{"compound": "orthorhombic SnZr5Ge2", "space_group": "#69", "system": "Zn substitutional on Sn, 1 in 4", "method": "DFT (PBEsol)", "density of electronic states g(E) within roughly 0.4 eV on either side of the Fermi level [states/eV per atom]": 0.976}
{"compound": "Y6CuBi2", "space_group": "P31m", "method": "DFT-LDA", "remark": "doubtful: a missing or small moment may come from starting with too little spin, or none", "density of electronic states g(E) within roughly 0.4 eV on either side of the Fermi level [states/eV per atom]": 1.374, "largest atomic spin magnetic moment [Bohr magnetons]": 0.000}
{"compound": "RhPdAs", "system": "(10-10) film, about 11 Å thick (on the ordered crystal's own axes), with Pt for the outermost Pd", "method": "DFT (PBEsol)", "density of electronic states g(E) within roughly 0.2 eV on either side of the Fermi level [states/eV per atom]": 0.411}
{"compound": "Ta4Ru5Zn", "space_group": "P4/mmm", "system": "(110) surface, 8.9 Å film", "method": "HSE06 hybrid DFT", "remark": "doubtful", "density of electronic states g(E) within roughly 0.2 eV on either side of the Fermi level [states/eV per atom]": 0.391}
{"compound": "triclinic AuAgSrSiTe3Se", "space_group": "#1", "method": "DFT-LDA", "electron effective mass [m_0]": 0.40}
{"compound": "Al2Ni2Co", "system": "(001)-oriented film, about 7 Å thick (on the ordered crystal's own axes)", "method": "HSE12s", "calculated E_g [eV]": 0.00}
{"compound": "monoclinic Zn3Hg2SeTe4", "space_group": "#8", "method": "r2SCAN meta-GGA", "cell parameter a [Å]": 7.612, "b-axis length [Å]": 4.400, "unit-cell edge length c [Å]": 18.12, "ρ_calc [g/cm³]": 6.557, "average nearest-neighbor distance ⟨d_NN⟩ [Å]": 2.629, "mean bond length at the Se site for 4-fold coordination [Å]": 2.635}
{"compound": "orthorhombic VNbO5", "space_group": "#62", "system": "P substitutional on O (site 4 of 4), 1 in 20", "method": "HISS", "calculated largest energy gap near the Fermi level [eV]": 1.736, "calculated energy gap between occupied and unoccupied states [eV]": 1.736, "net μ_spin per cell [Bohr magnetons]": 1, "largest atomic spin magnetic moment [Bohr magnetons]": 0.488}
{"compound": "Ba3Ti4O9", "space_group": "R-3m", "system": "neutral Ba vacancy (9-fold site), 32-atom cell, from the pure elements", "method": "r2SCAN-L", "remark": "doubtful: it includes the strain energy of another functional's geometry", "defect formation enthalpy ΔH_f [eV]": 1.40}
{"compound": "Mg2BiN", "space_group": "R-3m", "system": "(11-20) surface, 6.6 Å film", "method": "r2SCAN meta-GGA", "surface energy γ [J/m^2]": 1.18}
{"compound": "rhombohedral Al4InN2P3", "space_group": "#160", "system": "(11-20) facet, 3.6 Å film", "method": "HSE06 hybrid DFT", "average nearest-neighbor distance ⟨d_NN⟩ [Å]": 2.026, "distance between the top and bottom atomic planes of the slab [Å]": 2.794, "smallest interatomic separation [Å]": 1.780}
{"compound": "CrB-type strontium monogermanide", "system": "(001) facet, 10.3 Å film", "method": "DFT (PBEsol)", "density of electronic states g(E) within roughly 0.2 eV on either side of the Fermi level [states/eV per atom]": 0.424}
{"compound": "double perovskite strontium aluminum tantalate", "space_group": "#225", "system": "Fe substitutional on Ta, 1 in 4", "method": "r2SCAN meta-GGA", "substitution energy E_sub [eV]": 7.62}
{"compound": "tetragonal cobalt(II) chromite (CoCr2O4)", "space_group": "#141", "method": "r2SCAN meta-GGA", "cell parameter a [Å]": 5.885, "unit-cell edge length c [Å]": 8.326}
{"compound": "orthorhombic CoHfSi3", "space_group": "#65", "system": "(100) facet, 3.8 Å film", "method": "DFT (PBEsol)", "work function [eV]": 4.74}
{"compound": "monoclinic NbVO4", "space_group": "#13", "method": "HSE06 hybrid DFT", "formation energy per atom [eV atom⁻¹]": -2.79}
{"compound": "tetragonal Sn2Rh2Sr", "space_group": "#129", "method": "PET-OMAD-S (machine-learned potential)", "lowest Γ-point phonon frequency excluding acoustic modes (imaginary reported as negative) [cm^-1]": 40.63}
{"compound": "MnInI3", "system": "(110)-oriented film, about 8 Å thick (on the ordered crystal's own axes), with Cl for the outermost I", "method": "r2SCAN meta-GGA", "net spin moment [μB/atom]": 1.00}
{"compound": "trigonal TiZr2HfN4", "space_group": "#156", "system": "Sc substitutional on Zr (site 2 of 2), 1 in 8", "method": "HSE06 hybrid DFT", "density of electronic states g(E) within roughly 0.4 eV on either side of the Fermi level [states/eV per atom]": 0.204}
{"compound": "tetragonal AlTlAgCuS4", "space_group": "#82", "method": "DFT (PBEsol)", "Debye temperature derived from elastic moduli [K]": 251.5}
{"compound": "IrAl3", "space_group": "Cmcm", "method": "DFT (PBEsol)", "formation energy per atom [eV atom⁻¹]": -0.63}
{"compound": "rhombohedral SnPbTe2", "space_group": "#160", "method": "HSE06 hybrid DFT", "calculated largest energy gap near the Fermi level [eV]": 0.763, "calculated energy gap between occupied and unoccupied states [eV]": 0.763}
{"compound": "tetragonal Al3Mn", "space_group": "#136", "system": "(100) facet, 9.3 Å film", "method": "r2SCAN meta-GGA", "remark": "doubtful", "net spin moment [μB/atom]": 0.36}
{"compound": "andalusite (Al2SiO5)", "system": "H substitutional on O (site 4 of 4), 1 in 20", "method": "r2SCAN meta-GGA", "net μ_spin per cell [Bohr magnetons]": 1, "largest atomic spin magnetic moment [Bohr magnetons]": 0.158}